At the r²SCAN+rVV10 level, AgAu3S2 (No. 166) shows an in-plane (ab) electron effective mass of 0.40 m_0 and an electron effective mass along [001] of 0.45 m_0. According to r2SCAN meta-GGA, CsGaSiO4 (No. 173) has an abs(C_Q) for Ga of 6.57 MHz, a highest Ga NQR frequency of 3.28 MHz, an electric field gradient V_zz at Si of 0.22 ×10²¹ V/m² and a quadrupole asymmetry parameter for silicon of 0.00. At the r2SCAN meta-GGA level, CaZn2Ge2 (No. 139) shows a ρλ along the worst axis of 28.0 ×10⁻¹⁶ Ω m². According to r2SCAN meta-GGA, HfTi6Sn (No. 38) has an E_form of -0.10 eV/atom. At the r2SCAN meta-GGA level, La4Co2Cd3 (P2/m) shows a plasma frequency of 2.17 eV, a square root of the mean-square Fermi velocity of 2.52 ×10⁵ m/s, a product of resistivity and mean free path of 28.6 ×10⁻¹⁶ Ω m², a ħω_p,min of 1.78 eV, a ħω_p (max) of 2.64 eV and a ρλ product along the best axis of 19.4 ×10⁻¹⁶ Ω m². According to r²SCAN shifted to the HSE06 gap, LaVN3 (No. 1) has a long-wavelength refractive index of 3.06, an electronic contribution to the dielectric constant of 9.35, a refractive index at 589 nm of 3.72, a static electronic birefringence of 0.248, an optical birefringence at 589 nm of 0.769 and a direct absorption onset at α = 1 μm⁻¹ of 2.02 eV. According to r2SCAN meta-GGA, FeNiB (No. 46) has a shear modulus of 107 GPa, a modulus of elasticity in tension of 281 GPa, a ν of 0.31, a crystal density of 7.80 g/cm³, a bulk modulus B of 251 GPa and a universal elastic anisotropy index of 0.27. At the r²SCAN+rVV10 level, SrHoInBr6 (No. 163) (remark: 4f levels left out) shows an energy above hull (E_hull) of 39 meV per atom and a crystal density of 4.27 g/cm³. According to r2SCAN meta-GGA, Sn-119 Moessbauer spectrometry of Sc6IrSn2 (No. 189) has a Sn isomer shift relative to CaSnO3 or SnO2 of 1.78 mm/s, a QS(Sn) of -0.89 mm/s, an electric field gradient V_zz at Sn of 10.7 ×10²¹ V/m² and a quadrupole asymmetry parameter for tin of 0.00. According to r2SCAN meta-GGA, PbAcTaO6 (P-31c) has an energy above hull (E_hull) of 71 meV per atom, an E_coh per atom of 6.09 eV/atom, a crystal density of 8.42 g/cm³ and a formation energy with SOC of -2.574 eV/atom. According to r2SCAN meta-GGA, Sr4Al3Ge (No. 25) has a ρλ along the worst axis of 65.4 ×10⁻¹⁶ Ω m² and a transport spin polarization P_t of -13 %. As measured, Ga0.5In0.5As (alloy, F-43m) has a band gap of 0.72 eV (polycrystal, 300 K, direct, n = 5e16 to 2.5e18 cm-3, photoconductivity). According to GW (G₀W₀@r²SCAN), CuAu-I ordered InGaAs2 (P-4m2) has a calculated band gap E_g of 0.70 eV.